Calculated properties

| Compound | Space group | System | Functional | Remark | Computed highest occupied to lowest unoccupied eigenvalue gap [eV] |
|---|---|---|---|---|---|
| rhombohedral PbSnSTe | R3m | neutral Te on the Sn site, 28-atom simulation cell | LDA | - | 0.016 |
| trigonal In5GaAs5Sb | P3m1 | neutral Ga on the In site (site 5 of 5), 48-atom simulation cell | PBEsol | - | 0.000 |
| cubic Cs3AlF6 | Fm-3m | neutral Cs vacancy defect (6-fold site), 40-atom simulation cell | r²SCAN | - | 0.000 |
| rhombohedral ordered Si0.5Ge0.5 | R3m | substitutional P impurity at the Ge site (site 2 of 7), 14.3% P-doped | revTPSS | - | 0.000 |
| cubic Zr4Co4BiSb3 | P-43m | neutral Zr on the Co site, 24-atom simulation cell | PBE | - | 0.070 |
| Mg2SnSiN4 | I-4 | neutral Sn interstitial, 32-atom cell | LDA | - | 0.394 |
| WS3 | Pm-3m | Mo substituting for W, 1 in 8 | LDA+U | - | 0.000 |
| ZnGeCl6 | - | neutral Ge on the Zn site in a sheet, 32-atom simulation cell | HSE03 | - | 2.402 |
| rhombohedral HfSiC2 | R3m | neutral Si on the C site (next to 3 Hf and 1 Si), 28-atom simulation cell | LDA | doubtful: a label or description may not fit the structure that was computed | 0.000 |
| monoclinic SnSi2Ge3 | Cm | - | PBEsol | - | 0.066 |
| trigonal Sn3GeSi2 | P3m1 | neutral Ge on the Si site (next to 4 Sn), 24-atom simulation cell | PBE | - | 0.000 |
| trigonal CdZn2Te3 | P3m1 | substitutional As impurity at the Te site (next to 1 Cd and 3 Zn), 8.33% As-doped | PBE | - | 0.000 |
| hexagonal MgZn2O3 | P6_3mc | substitutional Mn impurity at the Zn site (site 2 of 2), 1 in every 12 substituted | WC | - | 0.000 |
| trigonal InGaSeTe | P3m1 | - | PBE+D3(BJ) | - | 0.085 |
| trigonal In5GaN6 | P3m1 | neutral In vacancy defect (site 2 of 5), 36-atom simulation cell | revPBE+D3(BJ) | - | 0.000 |
| InGa3N4 | P3m1 | C substituting for N (site 3 of 4), 25% C | HSE06 | doubtful: the step to a band edge, which was taken from another method's bands, may not hold here | 0.000 |
| SnSi6C7 | R3m | B substituting for C (site 2 of 7), 14.3% B | rev-vdW-DF2 | - | 0.000 |
| epsilon-FeSi | P2_13 | neutral Si on the Fe site, 32-atom simulation cell | PBE | - | 0.000 |
| monoclinic Ga7As3Sb4 | Cm | substitutional Ge impurity at the Ga site (site 7 of 7), 14.3% Ge-doped | LDA | - | 0.000 |
| In4Al2P3Sb3 | Cm | Ge substituting for Al (next to 3 P and 1 Sb), 25% Ge | r²SCAN | - | 0.000 |
| Hf4ZrTi3S16 | P-3m1 | neutral Hf vacancy (site 2 of 2), 24-atom cell | PBE+D3(BJ) | doubtful: the moment doesn't fit the electron count, so bands are partly filled on this k-mesh | 0.000 |